1. amorphous InGaZnO₄, Ga atom (bonded to 6 O at 1.92 to 2.23 Å), quenched sample no. 6, free of defects: r2SCAN (remark: such values missed their lab check; a learned potential made the glass) ⁷¹Ga C_Q 11.7 MHz, EFG asymmetry parameter η 0.53